Simulation summary

compound; symmetry; system; measured; functional; result
Pr3O4Br; Cmcm; element: O, site: O2; -; BSE on r2SCAN; "BSE depth of the lowest-energy O K-edge XAS peak below the CBM 0.6 eV; linear dichroism in O K-edge XAS 1.83 Mb"
ferroelectric NbLiO3; -; -; optical gap = 3.78 eV; hybrid DFT (HSE06); computed bandgap 5.03 eV
HgAs2; P-3m1; -; -; r2SCAN+D4; "modulus of rigidity (G) 11 GPa; elastic modulus 29 GPa"
GdBiTe3; R3m; -; -; Boltzmann equation in the hybrid HSE06+D3; "proportion of lattice thermal conductivity due to interband phonon tunnelling at 300 K (Boltzmann transport, HSE06) 2.14 %; mean relative phonon linewidth at 300 K (HSE06) 1.3 %"